## boron at the [1-10] tilt Σ11 (113) symmetric coincidence-site-lattice grain boundary in FCC Au, energetically preferred site, 0.71 nm² of boundary area per solute atom
r²SCAN results
distance from the B solute to the nearest Au atom: 2.24 angstrom
Bader charge of the B solute: 0.36 e
B solute Voronoi volume: 11.1 Å³